Simulation summary

Compound & Symmetry & System & Functional & Result \\
\hline
KRb3Sr4Bi4 & I4mm & - & HSE06 hybrid DFT & min. optical phonon freq. at Γ (imag. as negative) 22.23 cm⁻¹ \\
HfO6Sc2Sr & #164 & - & r2SCAN meta-GGA & min. optical phonon freq. at Γ (imag. as negative) 62.60 cm⁻¹ \\
Al4As3Sb & R3m & on the lattice of Ga4As3Sb & r2SCAN meta-GGA & min. optical phonon freq. at Γ (imag. as negative) 51.61 cm⁻¹ \\
AlH3K3Sb3Sc2 & #146 & in the Rb3Sc2AlSb3H3 lattice & DFT (PBEsol) & min. optical phonon freq. at Γ (imag. as negative) 30.76 cm⁻¹; relative permittivity εr (electronic contribution, averaged over directions) 6.571; long-wavelength index of refraction (isotropic average) 2.563 \\
BeKSb & #187 & - & HSE06 hybrid DFT & min. optical phonon freq. at Γ (imag. as negative) 91.43 cm⁻¹ \\
CaO6Sc2Zr & #146 & under 5 GPa & r2SCAN+D3(BJ) & min. optical phonon freq. at Γ (imag. as negative) 187.2 cm⁻¹; relative permittivity εr (electronic contribution, averaged over directions) 4.197; long-wavelength index of refraction (isotropic average) 2.049; birefringence (ne − no) -0.073 \\
CoGa2S4 & I-4 & - & DFT (PBEsol) & min. optical phonon freq. at Γ (imag. as negative) 115.6 cm⁻¹ \\
Al2Cd & #225 & - & HSE12+SOC & min. optical phonon freq. at Γ (imag. as negative) 192.2 cm⁻¹ \\